Computed values

InB₃P₃As [Cm, monoclinic], (001) in-plane biaxial strain of -0.5% / r²SCAN / longest In bond length in the first coordination shell 2.439 Å / strain perpendicular to the (001) plane 0.453 %
YSc₃In₂N₆ [Amm2, orthorhombic], (001) in-plane biaxial strain of -1.2% / r²SCAN / longest In bond length in the first coordination shell 2.460 Å / strain perpendicular to the (001) plane 0.995 %